Computed values

3C-SiC [#216], Mg incorporated on the Si sublattice (Mg_Si), 3C polytype, charge +1, spin 3/2, about Td symmetry, nucleus: Si with 4 C at 1.88 to 1.89 Å, 3.58 Å from the atom with the most spin, mean of 6 alike / HSE06 / spin density integrated over the atom's Voronoi cell: 0.000 electrons
monoclinic HfO2 [P21/c], Sn on Hf's site next to Ta on Hf's site, charge 0, spin 1/2, about C1 symmetry, nucleus: Hf with 7 O at 2.05 to 2.24 Å, 3.96 Å from the atom with the most spin / DD-PBE0 on HSE06 geometries (remark: this charge is never the stable one) / spin density integrated over the atom's Voronoi cell: 0.006 electrons